Simulation summary

At the LAK on r²SCAN geometries level, GaSb (F-43m) with Ca on 3.12% of the Ga sites (5.5×10²⁰ cm⁻³) (periodic array of neutral dopants, at the undoped r2SCAN+rVV10 lattice, site symmetry 3m, no spin-orbit coupling) (remark: not checked against measurements; another form is close in energy, and other methods may prefer it) shows a shift on doping of the lowest level into which the valence band edge splits of 0.110 eV, a spectral weight of the lowest level into which the valence band edge splits of 46 %, a shift on doping of the second-lowest level into which the valence band edge splits of 0.157 eV and a spectral weight of the second-lowest level into which the valence band edge splits of 41 %.
At the TASK on r²SCAN geometries level, P-doped ZnSe (F-43m, 3.4×10²⁰ cm⁻³, 1.56% of Se sites substituted) (periodically repeated neutral dopants, lattice constants fixed at the undoped r2SCAN values, no SOC) (remark: not checked against measurements) shows a shift on doping of the lowest level into which the valence band edge splits of -0.240 eV, a spectral weight of the lowest level into which the valence band edge splits of 18 %, a shift on doping of the second-lowest level into which the valence band edge splits of 0.101 eV and a spectral weight of the second-lowest level into which the valence band edge splits of 81 %.
At the TASK on r²SCAN geometries level, Si:Cd (Fd-3m, [Cd] = 3.9×10²⁰ cm⁻³, 0.781% of Si sites) (periodically repeated neutral dopants, lattice constants fixed at the undoped r2SCAN values, no SOC) (remark: not checked against measurements; its carriers are neither clearly free nor bound; the valence band edge is ill-defined) shows a shift on doping of the lowest level into which the valence band edge splits (minority spin) of -0.210 eV, a spectral weight of the lowest level into which the valence band edge splits (minority spin) of 59 %, a shift on doping of the second-lowest level into which the valence band edge splits (minority spin) of 0.484 eV and a spectral weight of the second-lowest level into which the valence band edge splits (minority spin) of 39 %.
At the TASK on r²SCAN geometries level, Ge-doped GaP (F-43m, 6.25% of P sites substituted, 1.5×10²¹ cm⁻³) (periodically repeated neutral dopants, lattice constants fixed at the undoped r2SCAN values, no SOC) (remark: not checked against measurements) shows a shift on doping of the lowest level into which the valence band edge splits of -0.765 eV, a spectral weight of the lowest level into which the valence band edge splits of 14 %, a shift on doping of the second-lowest level into which the valence band edge splits of 0.344 eV and a spectral weight of the second-lowest level into which the valence band edge splits of 85 %.
At the DFT-r2SCAN level, GaP (F-43m) with Cd on 3.12% of the Ga sites (7.7×10²⁰ cm⁻³) (periodic array of neutral dopants, at the undoped r2SCAN lattice, no spin-orbit coupling) (remark: not checked against measurements) shows a shift on doping of the lowest level into which the valence band edge splits of -0.666 eV, a spectral weight of the lowest level into which the valence band edge splits of 7 %, a shift on doping of the second-lowest level into which the valence band edge splits of 0.126 eV and a spectral weight of the second-lowest level into which the valence band edge splits of 91 %.
At the HSE06 on r²SCAN geometries level, diamond (Fd-3m) with Bi on 3.12% of the C sites (5.5×10²¹ cm⁻³) (periodic array of neutral dopants, at the undoped r2SCAN lattice, no spin-orbit coupling) (remark: not checked against measurements; dopant states pin the Fermi level, so the carrier count is an estimate) shows a shift on doping of the lowest level into which the valence band edge splits of -1.619 eV, a spectral weight of the lowest level into which the valence band edge splits of 26 %, a shift on doping of the second-lowest level into which the valence band edge splits of 0.578 eV and a spectral weight of the second-lowest level into which the valence band edge splits of 63 %.
According to TASK on r²SCAN+rVV10 geometries, nitrogen-doped γ-InSe, R3m, with N substituting for 3.12% of the Se atoms (5.3×10²⁰ /cm³) (layered bulk, periodic neutral impurities, site with 3 In neighbors in the layer's upper half (z), cell held at the host r2SCAN+rVV10 lattice, point group 3m at the dopant, SOC neglected) (remark: not checked against measurements; another form is close in energy, and other methods may prefer it; its carriers are neither clearly free nor bound; the valence band edge is ill-defined) has a shift on doping of the lowest level into which the valence band edge splits (minority spin) of -0.278 eV, a spectral weight of the lowest level into which the valence band edge splits (minority spin) of 39 %, a shift on doping of the second-lowest level into which the valence band edge splits (minority spin) of 0.276 eV and a spectral weight of the second-lowest level into which the valence band edge splits (minority spin) of 56 %.
According to HSE06 on r²SCAN geometries, diamond:Bi (Fd-3m host, 0.781% Bi occupancy of the C sites, 1.4×10²¹ dopants per cm³) (periodically repeated neutral dopants, lattice constants fixed at the undoped r2SCAN values, no SOC) (remark: not checked against measurements; its carriers are neither clearly free nor bound) has a shift on doping of the lowest level into which the valence band edge splits of -0.790 eV, a spectral weight of the lowest level into which the valence band edge splits of 18 %, a shift on doping of the second-lowest level into which the valence band edge splits of 0.190 eV and a spectral weight of the second-lowest level into which the valence band edge splits of 78 %.